a shorted capacitor of polar (Pca21) Hf0.5Zr0.5O2 (001) between W(110) electrodes, 8 cation planes thick, ordered alloy, bcc W strained to fit the film, abrupt single-domain model, polarization counted from cubic fluorite, with Nb in place of all the outermost cations and 1/2 O added for each outermost cation at its top interface by TASK on r2SCAN+rVV10 geometries (remark: not checked against measurements) => interface-averaged electron Schottky barrier in the up-polarized state minus that in the down-polarized state -0.31 eV
a shorted capacitor of polar (Pca21) Hf0.5Zr0.5O2 (001) between Ti-ended TiN(111) electrodes, 8 cation planes thick, ordered alloy, rock-salt TiN strained to fit the film, abrupt single-domain model, polarization counted from cubic fluorite, with 1 O removed for each outermost cation at its top interface by PBEsol on r2SCAN+rVV10 geometries (remark: not checked against measurements; a band edge is near the Fermi level in r2SCAN+rVV10, so carriers may spill into the film) => interface-averaged electron Schottky barrier in the up-polarized state minus that in the down-polarized state -0.23 eV
short-circuited Mo(110)/Pca2_1-Hf0.5Zr0.5O2(001)/Mo(110) heterostructure, 8 cation layers thick, ordered alloy, bcc Mo strained to match the film, abrupt single-domain model, polarization referenced to cubic fluorite, 1/6 O added per outermost cation at the top interface by LDA on r2SCAN+rVV10 geometries (remark: not checked against measurements) => interface-averaged electron Schottky barrier in the up-polarized state minus that in the down-polarized state 0.09 eV, energy per unit area for upward polarization relative to downward -0.07 J/m2